DFT results

When CH2C* → CH2* + C* on Si-terminated Mo5Si3(110) is calculated with optB88-vdW//rev-vdW-DF2 (remark: the same calculation in rev-vdW-DF2 missed its lab check; the barrier may be too low, as DFT didn't follow the whole path), the barrier height from the adsorbed reactant to the transition state is 1.68 eV.
We ran r²SCAN on an O vacancy holding one H in amorphous Ga-Zn oxide (Ga:Zn = 1:5) (charge 0, with H bonded to Zn at 1.65 Å, Zn at 1.73 Å, and 2.56 Å from the nearest O) (remark: a learned potential made the glass) and found that its net atomic charge of H from Bader analysis is -0.39 e.
When CH2NC(CH3)NC* → CHNC(CH3)NC* + H* on Ru(0001) is calculated with harmonic transition-state theory on optB88-vdW//rev-vdW-DF2 (remark: the same calculation in rev-vdW-DF2 missed its lab check on barriers), the log10 of the forward rate coefficient in s⁻¹ at 200 °C is 10.5, the log10 of the forward rate coefficient in s⁻¹ at 300 °C is 10.9, the log10 of the forward rate coefficient in s⁻¹ at 400 °C is 11.3 and the log10(k_rev/s⁻¹) at 300 °C, per site at unit coverages is 7.6.
When the reaction MoOCl3* + H2 → MoHCl3(OH)* on amorphous SiO2 with 4.1 OH per nm², carrying the product of O-H* + MoOCl4 → O-MoOCl3* + HCl (surface cell area 1.45 nm², p = 10 Pa) is calculated with transition-state theory on HSE06-D3(BJ)//r²SCAN+rVV10 (remark: not checked against measurements; one patch of a glass that a learned potential made; the slab has a lower form; with estimated vibrations), the decadic logarithm of the rate coefficient in s⁻¹ for reaction out of the adsorbed state at 250 °C is -12.0.
We ran DFT-LDA on tin-doped Hf0.5Zr0.5O2 in the polar Pca2_1 phase, Sn on 6.25% of cation sites ((001) film, +2% biaxial strain, Hf15Zr15Sn2O64 SQS cell, single domain, axis 1 = long axis, axis 3 ∥ P (fluorite reference)) (remark: not checked against measurements) and found that its stiffness coefficient C11 is 265 GPa, its stiffness coefficient C22 is 370 GPa, its stiffness coefficient C33 is 343 GPa, its stiffness coefficient C23 is 109 GPa, its stiffness coefficient C13 is 72 GPa and its stiffness coefficient C12 is 84 GPa.
We ran rev-vdW-DF2//r²SCAN+rVV10 on the reaction [C4H10O3P]H* + HfCp(NMe2)3 → [C4H10O3P]Hf(C5H5)(NMe2)2* + HNMe2 (HfCp(NMe2)3 = (cyclopentadienyl)tris(dimethylamido)hafnium) at a full inhibitor layer of butylphosphonic acid (bound by BuPO3H2 + OH* → PC4H10O3* + H2O; 3.3 per nm²) on amorphous HfO2 surface with an OH density of 6.7 nm⁻² (lateral cell area: 1.19 nm²) (remark: not checked against measurements; one patch of a glass that a learned potential made) and found that its ΔE_rxn (separated reactants → adsorbed products) is -0.40 eV and its ΔEr for non-interacting reactants going to non-interacting products is -0.48 eV.
We ran scalar-relativistic ωB97M-V on a two-atom system of uncharged Ar and Kr in free space (lowest potential curve found, separated-atom asymptote set to zero) (remark: the same calculation in r2SCAN missed its lab check on noble gases' repulsion below 80 eV) and found that its potential energy of interaction with the atoms 1.1 Å apart is 94.57 eV, its potential energy of interaction with the atoms 1.2 Å apart is 65.95 eV, its potential energy of interaction with the atoms 1.3 Å apart is 47.83 eV, its potential energy of interaction with the atoms 1.4 Å apart is 36.41 eV, its potential energy of interaction with the atoms 1.5 Å apart is 27.57 eV and its potential energy of interaction with the atoms 1.6 Å apart is 20.75 eV.
When an Al dopant on a Ga site in alpha-gallium oxide is calculated with DD-RSH-CAM, the d_min(Al–O), q = +2 is 1.79 Å, the aluminum displacement from the lattice site in the +2 charge state is 0.28 Å, the d_min(Al–O), q = +1 is 1.86 Å, the aluminum displacement from the lattice site in the +1 charge state is 0.20 Å, the d_min(Al–O), q = 0 is 1.88 Å and the aluminum displacement from the lattice site in the 0 charge state is 0.04 Å.
We ran r²SCAN with a full core hole on an O atom (neighbours Zn at 1.98 Å (which has 5 O), In at 2.04 Å (5 O), In at 2.14 Å (5 O)) in a-InGaZnO4 (quenched sample no. 1, free of defects, convolved with a 1 eV broadening function, energies calibrated on the observed peak of ZnO) (remark: not checked against measurements; a learned potential made the glass) and found that its O K-edge XAS peak cross-section (1st of 2 peaks) is 0.63 Mb and its O K-edge absorption cross section at the 2nd of 2 peaks is 1.04 Mb.
We ran r²SCAN on an O vacancy with added N near the interface of amorphous Al2O3 on amorphous InGaZn4O7 (0.2 Å into the amorphous InGaZn4O7 from interface 2) (remark: one site in one model; a lower structure may be missing; not checked against measurements) and found that its energy of reaction for passivation, atoms referenced to N2 molecules, Fermi energy at midgap of a-InGaZn4O7 (negative = exothermic) is 1.97 eV and its defect passivation energy using NH3 precursor, 3/2 H2 released, mid-gap Fermi level of amorphous InGaZn4O7 (negative = energy released) is 2.96 eV.
We ran HSE on a Mo dopant on an In site in bixbyite indium oxide in Ia-3 (In site with O coordination number 6 and average bond distance 2.19 Å, supercell moment 0 μB for charge +3, 1 μB for charge +2) (remark: from an extrapolated curve; such barriers missed their lab check, and real ones can be far lower) and found that its classical thermal barrier for electron capture from the 1D configuration-coordinate model, starting charge state +3 is 0.00 eV.
We ran LAK on r²SCAN geometries on Si3Ge:P (space group P-4m2, 12.5% of Ge sites, [P] = 1.5×10²¹ cm⁻³) (ordered alloy phase, periodic dopants in the neutral charge state, undoped r2SCAN lattice vectors, spin-orbit effects omitted) (remark: the same calculation in HSE06 missed its lab check; the sampled k-points may miss some valleys) and found that its electron optical effective mass (undoped host, same electron concentration, jellium background) is 0.473 m0 and its unscreened ħω_p (undoped host, same electron count, jellium background) is 2.10 eV.
We ran ωB97M-V/SMD//B3LYP-D4 on the first transition state in the aqueous cleavage of the Si-H bond of SiH(SiH3)2-H (a cluster model of silicon) by HF2⁻ (no further explicit waters, etchant at 1 mol/L, associative path; at this point: Si-F forms) and found that its WBI of the Si–H bond to the leaving group is 0.90, its IAO charge on the central Si atom is 0.48 e, its IAO charge q(H) of the leaving atom is -0.17 e and its WBI of the forming Si–F bond is 0.31.
When the exchange of a host Al atom with a neighboring Al vacancy in orthorhombic ZrAl in Cmcm (jump vector (0, 0, 1) in fractional coordinates, jump length 4.27 Å) is calculated with r²SCAN + a wind-force scattering model (remark: this method missed its lab check; rough, as its electronic state may switch along the path; not relaxed in its magnetic state; another atom leaves its site on the way; the calculated sign isn't robust; its sign is often wrong in transition metals), the wind effective charge–resistivity product K for current along the hop direction (negative if the atom is pushed with the electrons) is -43 μΩ cm.
We ran r²SCAN on an O atom (bonded to 3 Zn; 2.72 Å from the defect) at interstitial H (charge +1; as a hydroxyl; nearest metals Zn at 2.3 Å, In at 2.7 Å, Zn at 2.7 Å, Zn at 2.8 Å and In at 2.8 Å) in amorphous indium zinc oxide with an atomic In:Zn ratio of 1:3 (remark: not checked against measurements; a learned potential made the glass; without the cell's charged background, about 0.2 eV higher per unit of positive charge; with the core hole its sign may differ) and found that its O 1s binding energy shift in the initial-state approximation, relative to the O mean in the pristine film is -0.58 eV and its O 1s BE shift (initial state only, same atom, defective minus pristine) is 0.18 eV.
We ran LAK on r²SCAN geometries on an In atom (bonded to 7 O; 2.93 Å from the defect) at interstitial H (charge +1; as a hydroxyl; nearest metals Zn at 2.3 Å, In at 2.6 Å, In at 2.7 Å, In at 2.9 Å and In at 2.9 Å) in amorphous In-Ga-Zn oxide (In:Ga:Zn = 2:1:1) (remark: such values missed their lab check, which had only other elements; a learned potential made the glass; the sign means little, as η is near 1) and found that its ¹¹⁵In quadrupolar coupling constant C_Q is 167 MHz.